HfMoCSi in R3m
functional: DFT-PBEsol
volume per atom: 14.0 Å3/atom

Y3AlN4 in I4/mmm, Immm order with 50% unlike pairs
functional: DFT-PBEsol
energy difference ΔE with respect to the Cmmm ordered configuration: 18.95 meV per atom